Computed values

[DFT-PBEsol] monoclinic Al3As2P (Cc, #9): ΔEf = -0.48 eV atom⁻¹